{"formula": "Ca3Hf3MoN8", "sg": "R-3m, No. 166", "xc": "DFT (r2SCAN)", "quadrupole coupling size (Hf) [MHz]": 770, "highest NQR line (Hf) [MHz]": 149, "field gradient Vzz (Mo) [×10²¹ V/m²]": 1.44, "field gradient's asymmetry (Mo)": 0.00, "quadrupole coupling size (Mo) [MHz]": 0.768, "highest NQR line (Mo) [MHz]": 0.230}
{"formula": "La8PdCu2", "sg": "C2/m, No. 12", "xc": "DFT (r2SCAN)", "absorption of a small sphere in water (400 to 700 nm) [μm²/μm³]": 19, "absorption of a small sphere in water (700 to 1350 nm) [μm²/μm³]": 3.9}
{"formula": "PdPt2In4", "sg": "R-3m, No. 166", "xc": "DFT (r2SCAN)", "volume [Å³/atom]": 21.1}
{"formula": "La6Rh2In", "sg": "C2/m, No. 12", "xc": "DFT (r2SCAN)", "mean Bader charge (La) [e]": 0.85, "mean Bader charge (Rh) [e]": -1.65, "mean Bader charge (In) [e]": -1.80}